First-principles data

MgZnCl4 (space group No. 115), +1% uniaxial strain along [110] by rev-vdW-DF2 => average volume per atom 24.9 A^3/atom
Y2CH2 (space group No. 119) by PBEsol => CBM effective mass 1.59 m₀
RuTi (space group No. 221), on the lattice of RuAl by r²SCAN => mean nearest-neighbour distance 2.583 Å, average nearest-neighbor distance at the 8-coordinate Ti site 2.583 Å
Cs2BiPO4 (space group C2) by PBE => calculated electronic band gap 1.87 eV
BC2N (space group No. 17), -1% uniaxial strain along [001] by MACE-MPA-0+D3(BJ) (machine-learned potential) => strain-induced change in total energy 1.029 meV atom⁻¹, longitudinal stress in uniaxial tension (+) or compression (−) -5.629 GPa
TaNbAsP (space group No. 8), -0.75% uniaxial strain along [010] by PET-OMAD-S (machine-learned potential) => average volume per atom 16.3 A^3/atom
Sr2ZrRuO6 (space group No. 87), +2% biaxial strain in the (001) plane by SCAN => density of states within about 0.2 eV of the Fermi energy 0.711 states/eV per atom, largest on-site spin moment 0.000 μ_B
Al2NP (space group R3m) by CHGNet 0.3.0 (machine-learned potential) (remark: doubtful: it relaxed to a cell whose proportions differ from the given one's by over 8%) => lowest zone-center optical phonon frequency (negative if imaginary) 123.4 cm⁻¹
Al3P2As (space group No. 156), +0.8% biaxial strain in the (0001) plane by GFN1-xTB (tight binding) => average volume per atom 21.7 A^3/atom
Na5LiTe6 (space group No. 189) by r²SCAN => density of states within about 0.4 eV of the Fermi energy 0.345 states/eV per atom
Ba2RuNbO6 (space group No. 123), +2% uniaxial strain along [110] by WC => total magnetic moment per atom 0.10 Bohr magnetons per atom
Ta3CN2 (space group No. 38), -1.5% biaxial strain in the (001) plane by PBEsol => calculated electronic band gap 0.00 eV